formula  case  method  remark  result
a free-standing (111) film of 5 cation layers cut from polar orthorhombic (Pca21) ZrO2  polar axis c, in-plane lattice relaxed, with areas as cut, with 1 × (OH⁻ added on the positive face and H⁺ added on the negative face) per 46 Å² cell  r2SCAN+rVV10  not checked against measurements  polar displacement at the film center normalized to the bulk value (along the bulk polar direction) 108 %; abs. IP polar displacement, cations vs. anions, film center 0.248 Å; relative cation–anion displacement at the centre of the film (positive for cations shifted towards the positive surface) 0.189 Å
unsupported 12-cation-layer (110) slab cleaved from ferroelectric o-Hf0.5Zr0.5O2 (Pca21)  polar axis: c, ordering: alternate Hf and Zr planes, adsorbates: none  r2SCAN+rVV10  not checked against measurements  polar displacement at the film center normalized to the bulk value (along the bulk polar direction) 100 %; abs. IP polar displacement, cations vs. anions, film center 0.290 Å; unsigned cation–anion polar displacement along the film normal at mid-thickness 0.000 Å
unsupported 2-cation-layer (111) slab cleaved from ferroelectric o-HfO2 (Pca21)  polar direction c, 45 Å² surface cell with 1 F⁻ attached to the positive face and 1 O exchanged for F on the negative face  r2SCAN+rVV10  not checked against measurements  polar displacement at the film center normalized to the bulk value (along the bulk polar direction) 87 %; abs. IP polar displacement, cations vs. anions, film center 0.190 Å; relative cation–anion displacement at the centre of the film (positive for cations shifted towards the positive surface) 0.170 Å